1. aqueous [Ce(C2H3O3)(H2O)7]²⁺, dodecahedral, doublet, ligand bound by 1 carboxyl O, protonated at alcohol O; ligand, in any protonation state: glycolate: ωB97M-V/SMD//B3LYP-D4 with 12 explicit outer waters net intrinsic atomic orbital charge of the outer-sphere water molecules 0.55 e
2. gas-phase oxidative addition Rh(C2H4)2(acac) + H2S -> RhH(C2H4)2(acac)(SH) (acac = acetylacetonate), acac: acetylacetonate: ωB97M-V//ωB97X-D3(BJ) (remark: this method missed its lab check on transition metals' reaction enthalpies) enthalpy change of the reaction at 298 K 11.6 kJ/mol, Gibbs free energy change for the reaction at 100 °C and 1 bar 66.4 kJ/mol, Gibbs free energy change for the reaction at 200 °C and 1 bar 81.0 kJ/mol, Gibbs free energy change for the reaction at 300 °C and 1 bar 95.4 kJ/mol, Gibbs free energy change for the reaction at 400 °C and 1 bar 109.6 kJ/mol